[r²SCAN] SnSr2Ba2S5 (Cm) (remark: doubtful: the cell and its end members may not have kept one structure): mixing energy relative to Sr4SnS5 and Ba4SnS5 in the I4/m structure = 8.222 meV/atom